DFT results

When on Mo(111), the step BHOC(CH$_3$)(CHC(CH$_3$)(O))(a) → acac(a) + BH(a) (acac: acetylacetonate) is calculated with harmonic transition-state theory on r2SCAN+rVV10//rev-vdW-DF2 (remark: the same calculation in rev-vdW-DF2 missed its lab check on barriers; the barrier may be too low, as DFT didn't follow the whole path), the log10 of the forward rate constant in s⁻¹ (200 °C) is 4.9, the log10 of the forward rate constant in s⁻¹ (300 °C) is 6.3, the log10 of the forward rate constant in s⁻¹ (400 °C) is 7.3 and the log10 of the backward rate constant in s⁻¹ (300 °C, per site at unit coverages) is 2.8.
We ran harmonic transition-state theory on optB88-vdW//rev-vdW-DF2 on the reaction Ru(tmm)(CO)3* + O* → Ru(CO)3* + CH2C(CH2)CH2O* on Ru(10-15) (tmm: trimethylenemethane) (remark: the same calculation in rev-vdW-DF2 missed its lab check on barriers; the saddle is only one stage's, and another may be higher; a much lower path may exist; DFT didn't follow the whole path) and found that its log10 of the forward rate constant in s⁻¹ (200 °C, per site at unit coverages) is -17.9, its log10 of the forward rate constant in s⁻¹ (300 °C, per site at unit coverages) is -12.5, its log10 of the forward rate constant in s⁻¹ (400 °C, per site at unit coverages) is -8.8 and its log10 of the backward rate constant in s⁻¹ (300 °C, per site at unit coverages) is -10.0.